With r2SCAN+rVV10, we obtain for initially bare cubic TaN(100), after adsorbing 20.8 F per nm² (0.77 nm² cell) (remark: a rebuilt layer, which a real surface needn't reach; from a provisional projection; r2SCAN+rVV10's magnetism here may be an artefact; the slab may be too thin; the starting surface has a lower form) a mean F-Ta ICOHP (added F bonded to 2 Ta, with at least one of those over 0.6 Å above it) of -3.91 eV and a mean F-Ta bond order ICOBI (added F bonded to 2 Ta, with at least one of those over 0.6 Å above it) of 0.37.